## Ba2 O6 Sr1 Te1 [C2/m]
DFT (r2SCAN) results
net magnetic moment μ: 0.0 μB/atom